DFT results

LiAlSe2 (I-42d), (110) surface, 8.3 Å film; HSE06 hybrid DFT; average nearest-neighbor distance 2.372 Å; slab thickness between the outermost nuclei 6.895 Å; shortest interatomic distance 2.243 Å
CoSb2-type iridium dinitride; TASK; calculated E_g^dir 1.075 eV
ordered CdS0.5Se0.125Te0.375 (No. 6), O-on-S substitution (site 2 of 4), site fraction 1/8; r2SCAN meta-GGA; calculated maximum gap around the Fermi energy 0.208 eV; calculated ε(lowest unoccupied) − ε(highest occupied) 0.208 eV
Ba2CaCdTi2Se8 (Pm); DFT (PBEsol) (remark: doubtful); average electron effective mass 1.55 m_0
Co5Pd3 (P3m1), (11-20) surface, 6.5 Å film; HISS (remark: doubtful: the run may have ended in a false, metastable or unconverged electronic or spin state); magnetic moment 1.38 μB/atom
ZrCo2BSi (I4mm), Ga substituting for B, 1 in 5; HSE06 hybrid DFT; ΔE_sub 1.17 eV
γ-Ti3O5 (C2/c); PBEsol+DMFT; maximum dynamically screened moment of a d shell in the paramagnetic state 0.428 μB; max. instantaneous d moment 1.338 μB
AuSn4Sb(001) surface (No. 15), 8.8-Å-thick slab; DFT (PBEsol); average nearest-neighbor distance 2.813 Å; slab thickness between the outermost nuclei 7.111 Å; shortest interatomic distance 2.701 Å
Ni3Cu (No. 12); r2SCAN meta-GGA; density of states N(E) averaged over approximately E_F ± 0.2 eV 0.936 states/eV per atom; Fermi velocity averaged over the Fermi surface 3.046 10⁵ m/s; near-E_F spin polarization -66.67 %; largest local magnetic moment (spin contribution) 0.705 μB
Ta5Ru (C2/m); DFT (PBEsol); calculated electronic band gap 0.00 eV
MgY2ScC (P4/mmm), neutral C vacancy, 30-atom cell, from the pure elements; SevenNet-l3i5 (machine-learned potential); formation energy 1.74 eV
Ba2TiRuO6 (No. 123), neutral Ru-on-Ti antisite, 40-atom cell, chemical potentials of the pure elements; r2SCAN+D3(BJ)-ATM (remark: doubtful: it includes the strain energy of another functional's geometry); formation energy 6.90 eV